DFT results

| crystal | symmetry | case | theory | remark | result |
|---|---|---|---|---|---|
| Be13Tm(110) | Fm-3c, No. 226 | top layer Be, then 2 Be | r2SCAN meta-GGA | - | work function Φ 5.20 eV |
| BaYCo2O5 | Pmma | - | r2SCAN meta-GGA | - | distance between the nearest cobalt and oxygen atoms 1.81 angstrom; distance between the nearest yttrium and oxygen atoms 2.40 angstrom; distance between the nearest barium and oxygen atoms 2.75 angstrom |
| CoSbS | Pbca | Sb vacancy, in the growth that favours it most | r2SCAN with HSE06 band edges | further charges may be stable | formation energy (EF = Eg/2) 1.87 eV |
| Cu2AlS3 | Imm2 | (031) surface, ending in half a plane of S over Cu2Al | r2SCAN meta-GGA | - | averaged surface energy E_surf 0.74 J/m²; mean direction-averaged surface stress (tensile positive) -0.8 N/m |
| half-Heusler yttrium palladium bismuthide | F-43m, No. 216 | nitrogen at the bismuth position, under the most favorable growth conditions for the defect | r2SCAN with HSE06 band edges | further charges may be stable | energy of formation for net charge -1 with the electron chemical potential at the VBM 4.25 eV |
| Ni5CaSi2(100) | Immm, No. 71 | top layer Ni5CaSi2, then Ni5CaSi2 | r2SCAN meta-GGA | - | mean of the two principal surface stresses (tension positive) 1.6 N/m |
| KH3Se2O8 | P21/c | interstitial H | r2SCAN with HSE06 band edges | - | number of unpaired electrons in the +1 charge state 0.00; number of unpaired electrons in the 0 charge state 1; number of unpaired electrons in the -1 charge state 0.00 |
| Ru4Si3(001) | Pnma, No. 62 | top layer RuSi, then RuSi and Ru | r2SCAN meta-GGA | - | mean of the two principal surface stresses (tension positive) 2.5 N/m |
| Ba2GeSb4S10(101) | P42/mbc, No. 135 | top layer a half-occupied layer of Ba, then a half-occupied layer of S, a half-occupied layer of Ba and SbS, from the bulk band edges | r2SCAN+rVV10 | - | conduction band minimum below the vacuum level 3.36 eV |
| Cd2Cu2Ba2S5 | C2/m, No. 12 | potassium at the barium position | r2SCAN with HSE06 band edges | further charges may be stable | (0/-) thermodynamic transition level above the valence band edge 0.32 eV; (0/-) thermodynamic transition level below the conduction band edge 1.87 eV |
| WCrN2 | Amm2, No. 38 | - | r2SCAN meta-GGA | - | distance between the nearest chromium and nitrogen atoms 2.09 angstrom; distance between the nearest tungsten and nitrogen atoms 2.11 angstrom |
| SnZnBaS4 | Fdd2, No. 43 | tin on the zinc site, 16b (0.11, 0.12, 0.75) | HSE06 hybrid DFT | further charges may be stable | (2+/+) thermodynamic transition level above the valence band edge 1.61 eV; (2+/+) thermodynamic transition level below the conduction band edge 1.81 eV; (+/0) thermodynamic transition level above the valence band edge 1.62 eV; (+/0) thermodynamic transition level below the conduction band edge 1.80 eV |
| indium gallium zinc oxide | R3m, No. 160 | iridium at the indium position | r2SCAN with HSE06 band edges | - | number of unpaired electrons in the +3 charge state 3; number of unpaired electrons in the +2 charge state 2; number of unpaired electrons in the +1 charge state 1; number of unpaired electrons in the 0 charge state 0.00 |
| strontium subnitride | R-3m, No. 166 | - | r2SCAN+rVV10 | - | volume per atom 29.3 A^3/atom |
| Ba3As14 | P21/c, No. 14 | silicon at the arsenic position, 4e site (0.34, 0.72, 0.72) | DD-RSH-CAM | - | (+/-) thermodynamic transition level above the valence band edge 0.63 eV; (+/-) thermodynamic transition level below the conduction band edge 1.19 eV |
| AGGS | I-4, No. 82 | hydrogen interstitial defect | HSE06 hybrid DFT | - | (+/-) thermodynamic transition level above the valence band edge 1.97 eV; (+/-) thermodynamic transition level below the conduction band edge 1.10 eV |
| LaRu2B2 | Fddd | (111) surface, ending in La over B | r2SCAN meta-GGA | - | mean of the two principal surface stresses (tension positive) 1.8 N/m |
| PuWC2 | Pnma | (001) surface, ending in C over W | r2SCAN meta-GGA | - | on-site magnetic moment μ of the outermost Pu atoms 4.45 μ_B |
| PdDy2BaO5 | P4/mbm, No. 127 | magnesium at the dysprosium position, under the most favorable growth conditions for the defect | r2SCAN with HSE06 band edges | further charges may be stable | energy of formation for net charge 0 with the electron chemical potential at the VBM 1.91 eV; energy of formation for net charge -1 with the electron chemical potential at the VBM 2.55 eV |
| SnCdF6 | R-3, No. 148 | native fluorine interstitial | r2SCAN with HSE06 band edges | - | number of unpaired electrons in the +1 charge state 0.00; number of unpaired electrons in the 0 charge state 1; number of unpaired electrons in the -1 charge state 0.00 |
| ordered SrSe0.25S0.75 | C2/m, No. 12 | cobalt at the strontium position, Wyckoff 4i, at 0.37 0 0.13 in direct coordinates | r2SCAN+rVV10 with HSE06 band edges | further charges may be stable | zero-phonon transition energy for hole capture by the q = -1 defect 2.00 eV; lattice relaxation energy for hole capture by the -1 charge state 0.53 eV; average phonon energy ⟨ħω⟩ for hole trapping at a defect of charge -1 23 meV; classical NMP hole-capture barrier (initial charge state -1) 1.01 eV; peak photon energy emitted if hole capture by the -1 charge state is radiative 1.47 eV; emission FWHM at 300 K for hole capture in charge state -1 0.40 eV |
| TiCuPSe5 | P-1, No. 2 | aluminum at the titanium position, 2i site at (0.23, 0.5, 0.5), under the growth conditions most favorable for the defect | r2SCAN+rVV10 with HSE06 band edges | further charges may be stable | energy of formation for net charge 0 with the electron chemical potential at the VBM 0.53 eV; energy of formation for net charge -1 with the electron chemical potential at the VBM 0.79 eV |
| UTlO3Cl | P21/m, No. 11 | - | r2SCAN+rVV10 | - | ΔEf -2.55 eV atom⁻¹ |
| ZnBa2Sb2 | Ibam, No. 72 | potassium at the barium position, under the most favorable growth conditions for the defect | r2SCAN+rVV10 with HSE06 band edges | - | formation energy (EF = Eg/2) 0.12 eV |
| In2Cu2O5(001) | Pna21, No. 33 | top layer O, then In | r2SCAN meta-GGA | - | averaged surface energy E_surf 1.26 J/m²; mean direction-averaged surface stress (tensile positive) 0.7 N/m |
| perovskite-type Rh3YB(100) | - | top layer Rh2B, then YRh | r2SCAN meta-GGA | - | work function Φ 5.28 eV |
| GeMoO4 | I41md, No. 109 | - | r2SCAN meta-GGA | - | volume per atom 10.4 A^3/atom |
| VNi3Te2Se2(110) | Cmm2, No. 35 | top layer a half-occupied layer of Ni, then Te | r2SCAN meta-GGA | - | mean of the two principal surface stresses (tension positive) 0.5 N/m |
| Bi3TeS2 | P-3m1, No. 164 | - | r2SCAN+rVV10 | - | distance between the nearest bismuth and sulfur atoms 2.75 angstrom; Bi–Bi nearest-neighbor distance 2.99 angstrom; distance between the nearest bismuth and tellurium atoms 3.03 angstrom |
| La3ONS2 | C2/m | Zr on La's site, site 4i at 0.39 0 0.05 | r2SCAN with HSE06 band edges | - | (+/0) thermodynamic transition level below the conduction band edge 0.04 eV |
| AgAlTe2 | I-42d | Sb on Te's site | HSE06 hybrid DFT | - | (0/-) thermodynamic transition level above the valence band edge 0.65 eV; (0/-) thermodynamic transition level below the conduction band edge 1.46 eV |
| beta-BiFeO3 | Pnma | neutral Bi vacancy, Bi-rich | r2SCAN+U | Another defect let the crystal relax to a form that is 4 meV per atom lower, so the crystal is unstable at 0 K | defect formation enthalpy ΔHf 4.80 eV |